Calculated properties

[r2SCAN+rVV10] Zn2SiSe4 in I-4, (100) surface: ionization potential (IP) = 5.58 eV
[r2SCAN+U] hexagonal FeInO3 in P63/mmc, (10-10) surface: ionization potential (IP) = 5.79 eV
[DFT (r2SCAN)] Sc3InS6 in C2/c, (010) surface: ionization potential (IP) = 6.18 eV
[r2SCAN+rVV10] LuTa3O9 in P2_1/m, (10-2) surface: ionization potential (IP) = 7.20 eV
[r2SCAN+rVV10] boron nitride (BN) in Fmm2, (010) surface: ionization potential (IP) = 5.91 eV
[DFT (r2SCAN)] Rb2HgF4 in I4/mmm, (001) surface: ionization potential (IP) = 5.40 eV
[r2SCAN+rVV10] cadmium metaniobate (CdNb2O6) in Pbcn, (010) surface: ionization potential (IP) = 7.65 eV
[r2SCAN+rVV10] Sc2TeSe2 in Immm, (011) surface: ionization potential (IP) = 5.75 eV
[r2SCAN+rVV10] Mg2Sn2AsP3 in C2, (30-1) surface: ionization potential (IP) = 5.36 eV
[DFT (r2SCAN)] scandium vanadate (ScVO4) in P2/c, (010) surface: ionization potential (IP) = 7.94 eV
[DFT (r2SCAN)] PrCuS2 in P2_1/c, (102) surface (remark: 4f levels left out): ionization potential (IP) = 4.59 eV
[r2SCAN+U] BaMn2Fe4O11 in Cc, (010) surface: ionization potential (IP) = 5.62 eV
[DFT (r2SCAN)] anhydrite (calcium sulfate) in Cmcm, (100) surface: ionization potential (IP) = 7.75 eV
[DFT (r2SCAN)] wurtzite-stannite copper magnesium tin sulfide, (010) surface: ionization potential (IP) = 5.28 eV
[DFT (r2SCAN)] Ag2MgSiS4 in Pc, (010) surface: ionization potential (IP) = 6.06 eV
[r2SCAN+rVV10] Tm2S3 in Pnma, (101) surface (remark: 4f levels left out): ionization potential (IP) = 6.44 eV
[r2SCAN+rVV10] YSbSe3 in Pnma, (100) surface: ionization potential (IP) = 5.67 eV
[DFT (r2SCAN)] Al2GeSe in I-42d, (110) surface: ionization potential (IP) = 5.19 eV
[DFT (r2SCAN)] alumotantite (aluminum tantalate), (001) surface: ionization potential (IP) = 8.13 eV
[DFT (r2SCAN)] cubic strontium germanate, (211) surface: ionization potential (IP) = 6.52 eV
[r2SCAN+rVV10] KBaAsO4 in Pnma, (210) surface: ionization potential (IP) = 6.18 eV
[DFT (r2SCAN)] Ba2SrTeO6 in Fm-3m, (111) surface: ionization potential (IP) = 3.13 eV
[DFT (r2SCAN)] beta-beryllium oxide, (100) surface: ionization potential (IP) = 7.20 eV
[r2SCAN+rVV10] Ba2BiInSe5 in Cmc21, (010) surface: ionization potential (IP) = 5.53 eV